Within r2SCAN ΔSCF on r2SCAN+rVV10 geometries, an N atom (bonded to 2 C and Si, and to Ga of the surface) of intact adsorbed SiH3(NMe2) on amorphous InGaZnO4 with a surface OH density of 6.9 nm⁻² (θ = 0.86 nm⁻²) (remark: not checked against measurements; one small patch, and a learned potential made the glass; the surface is metastable, as it has a lower form; partly dissociated, with a bond stretched by over 18%) is found to have a core-level N 1s binding-energy shift (relative to N bonded to 2 C and Si in gaseous SiH3(NMe2)) of -0.72 eV, an initial-state part of the N 1s shift (relative to N bonded to 2 C and Si in gaseous SiH3(NMe2)) of 0.78 eV and a final-state (screening) part of the N 1s shift (relative to N bonded to 2 C and Si in gaseous SiH3(NMe2)) of -1.50 eV. Within GGA-PBEsol, rutile TiO2 with 2 W_Ti + 1 V_Ti per 8 f.u. (lowest-energy configuration found, zero stress, space group C2/m, axes of the ideal rutile cell with a ≤ b) (remark: the same calculation in PBEsol on the r2SCAN+rVV10 structure missed its lab check) is found to have an optical dielectric constant along the a axis of 6.69, a high-frequency dielectric constant along b of 6.69 and an optical dielectric constant along the c axis of 7.06. Within ωB97M-V//r2SCAN+rVV10, hexafluorobutadiene adsorbed on amorphous Si3N4 with 4.3 NH2 and 4.3 NH per nm² (coverage 0.86 per nm², reacted: split into C4F5 (on N) and F (on Si), 1 C-F bond opened) (remark: not checked against measurements; one small patch, and a learned potential made the glass; the surface is metastable, as it has a lower form; other products may be lower) is found to have an energy change on reactive adsorption of the gas-phase molecule (negative if exothermic) of -2.56 eV. Aniline adsorbed on Si(110), with one H on each top Si atom (1.25 nm² cell) was studied in transition-state theory on HSE06-D3(BJ)//r2SCAN+rVV10 (remark: not checked against measurements), where its k_B T² d ln k_des/dT for molecular desorption at 250 °C equals 0.47 eV, its log10[k_des,mol (s⁻¹)] at 150 °C equals 10.9, its log10[k_des,mol (s⁻¹)] at 250 °C equals 12.0 and its log10[k_des,mol (s⁻¹)] at 350 °C equals 12.7. a free-standing α-Ga2O3(0001) slab (corundum, R-3c) with 4 cation layers (hkl relative to a 5.0 Å × 5.0 Å × 13.4 Å cell, unpassivated) was studied in r2SCAN+rVV10 (remark: not checked against measurements), where its distance between cation planes 1 and 2, counting inward from the surface (average of top and bottom faces) equals 1.798 Å and its distance between cation planes 2 and 3, counting inward from the surface (average of top and bottom faces) equals 2.363 Å. The reaction Al-O + HF → Al-F + H-O of one molecule with one Al-O bond in vitreous Al2O3 (single representative site, r(Al–O) = 1.91 Å, 5 O on the attacked Al, 4 Al on the leaving O, angles to the bond 91°/92°/156°) was studied in r2SCAN on r2SCAN+rVV10 geometries (remark: the same calculation in r2SCAN+rVV10 missed its lab check on reaction energies; a learned potential made the glass; the search is unsure in glasses with a metal; the molecule splits at another bond first; the attacked bond doesn't fully break), where its E(product) − E(empty glass) − E(free molecule) equals 0.36 eV. Within ωB97M-V/SMD//B3LYP-D4, the Si-H cleavage reaction between the F⁻ anion and silicon in aqueous media (cluster model: Si(SiH3)(OH)2-H) (3 additional explicit H₂O, etchant at 1 mol L⁻¹, associative reaction path) (remark: this method missed its lab check) is found to have a ΔG(separated reactants → product complex) at 25 °C of -65.2 kJ/mol. SiH4 adsorbed on bare Cu(111) (coverage 1.14 per nm², intact) was studied in r2SCAN+rVV10, where its deformation energy of the substrate equals 0.06 eV, its deformation energy of the adsorbate equals 1.34 eV, its E_int between the deformed adsorbate and surface equals -2.00 eV, its nonlocal dispersion contribution to the adsorption energy equals -0.26 eV, its change in zero-point energy upon adsorption equals -0.02 eV and its maximum adsorbate vibrational wavenumber (harmonic approximation) equals 2192 cm⁻¹.